r²SCAN+D4 predicts that a (11-20)-oriented Ba4SSe3 surface in R-3m, no. 166 (11.5 Å thin film) has an E_surf of 0.7 J/m^2.
HISS gives a (0 0 1)-oriented CrLaS3 surface in Pnma, no. 62 (19.4 Å thin film) a magnetic moment of 0.6 μ_B/atom.